Computed values

monoclinic HfO2 (P2_1/c), La-Li pair (La_Hf–Li_i), most stable geometry for each charge state by DD-r2SCAN (remark: the supercell may bias an open shell's anisotropy; not checked against measurements) => lowest of the three principal elastic dipole components, charge +2, Fermi level pinned to the VBM (positive = lattice dilation) 12.1 eV, elastic dipole P_mid (intermediate eigenvalue, positive for outward expansion of the crystal), charge +2, EF = VBM 19.4 eV, P_max(q = +2, EF = E_VBM), largest eigenvalue of the elastic dipole tensor (positive = expansion) 31.5 eV